Mg<sub>4</sub>Ni<sub>3</sub>Pd (space group R-3m)
functional: r²SCAN
Ni 3d partial density of states at the Fermi level per eV per Ni atom: 0.33
Pd 4d partial density of states at the Fermi level per eV per Pd atom: 0.11

CaZrO3 (space group R3c)
functional: r²SCAN + SOC
SOC-induced valence-band spin splitting: 12 meV
conduction-band spin splitting: 49 meV

Ba<sub>5</sub>La<sub>3</sub>Ga<sub>4</sub>O<sub>16</sub> (space group P1)
functional: r²SCAN
resistivity × MFP, worst axis: 208 ×10⁻¹⁶ Ω m²
spin polarisation of the current: -91 %

Ca<sub>6</sub>Cu<sub>2</sub>Al (space group Immm)
functional: r²SCAN
avg. Bader charge (Ca): 1.17 e
avg. Bader charge (Cu): -1.75 e
avg. Bader charge (Al): -2.64 e

Ca<sub>2</sub>Pt<sub>3</sub>Ge<sub>4</sub> (space group Cmce)
functional: r²SCAN
unscreened plasma energy of the conduction electrons: 3.66 eV
minimum unscreened plasma energy over polarizations: 3.38 eV
lowest plasmon energy ħω_pl: 14.70 eV
−ε′/ε″ (633 nm): 0.23
total solar absorptance of an opaque surface: 39 %
daylight transmittance of a 10 nm film: 26 %

BaPa(PO<sub>4</sub>)<sub>2</sub> (space group C2/c)
functional: r²SCAN
electron density-of-states effective mass: 37 m_e
N<sub>C</sub> (300 K): 5.7e+21 cm⁻³
energy offset of the next same-spin conduction band: 0.00 eV
m*<sub>DOS</sub>,h: 30 m_e
valence band effective density of states N<sub>v</sub> at 300 K: 4e+21 cm⁻³

Sr<sub>2</sub>Cu<sub>4</sub>Ge<sub>3</sub>Sb (space group P-4m2)
functional: r²SCAN
unscreened plasma frequency: 4.45 eV
root-mean-square Fermi velocity: 6.17 ×10⁵ m/s
bulk resistivity × electron mean free path: 15.9 ×10⁻¹⁶ Ω m²
lowest Drude plasma frequency: 3.74 eV
largest principal plasma frequency: 4.77 eV
electrical resistivity times electron mean free path (ρ·λ) for transport along the best axis: 13.8 ×10⁻¹⁶ Ω m²

La<sub>2</sub>Pd<sub>2</sub>Sb (space group P4/mbm)
functional: r²SCAN
⟨ε<sub>2</sub>^inter⟩ (800–2500 nm): 27

La<sub>2</sub>Y<sub>2</sub>Rh<sub>3</sub> (space group I2<sub>1</sub>3)
functional: r²SCAN
K<sub>0</sub>: 67 GPa

La<sub>2</sub>Rh<sub>3</sub>Ge (space group R-3m)
functional: r²SCAN
La 5d partial density of states at the Fermi level per eV per La atom: 0.40
La 4f partial density of states at the Fermi level per eV per La atom: 0.073
Rh 4d partial density of states at the Fermi level per eV per Rh atom: 0.33
Ge 4s partial density of states at the Fermi level per eV per Ge atom: 0.040
Ge 4p partial density of states at the Fermi level per eV per Ge atom: 0.35

YPd12B4 (space group Im-3)
functional: r²SCAN
average atomic basin volume of yttrium from Bader analysis: 12.9 Å3
average atomic basin volume of palladium from Bader analysis: 16.9 Å3
average atomic basin volume of boron from Bader analysis: 6.5 Å3

Cd<sub>2</sub>Fe<sub>3</sub>O<sub>8</sub> (space group C2)
functional: HSE06
calculated E<sub>g</sub>: 1.27 eV

La<sub>2</sub>MnGa<sub>6</sub> (space group Fm-3m)
functional: r²SCAN
electron occupation of the 5d subshell per lanthanum atom: 2.3
mean energy of the filled lanthanum 5d states measured from the Fermi level: -2.45 eV
electron occupation of the 4f subshell per lanthanum atom: 0.2
mean energy of the filled lanthanum 4f states measured from the Fermi level: -1.52 eV
electron occupation of the 3d subshell per manganese atom: 5.6
mean energy of the filled manganese 3d states measured from the Fermi level: -2.71 eV

Sc<sub>6</sub>Co<sub>5</sub>Al<sub>7</sub> (space group P6<sub>3</sub>/mcm)
functional: r²SCAN
avg. Bader charge (Sc): 1.46 e
avg. Bader charge (Co): -2.44 e
avg. Bader charge (Al): 0.49 e

Ag<sub>2</sub>MgSnSe<sub>4</sub> (space group I-42m)
functional: r²SCAN+rVV10 shifted to the HSE06 gap
refractive index extrapolated to infinite wavelength: 2.66
electronic dielectric constant: 7.05
n(589 nm): 2.86
optical anisotropy Δn in the long-wavelength limit: 0.092
birefringence at 589 nm: 0.275
lowest photon energy with direct absorption coefficient α<sub>dir</sub> ≥ 1 μm⁻¹: 1.04 eV

C<sub>8</sub>H<sub>16</sub>MnN<sub>6</sub>O<sub>8</sub> (space group P2<sub>1</sub>/c)
functional: r²SCAN+rVV10
hull distance: 167 meV/atom
E<sub>coh</sub> per atom: 4.54 eV per atom
density: 1.66 g/cc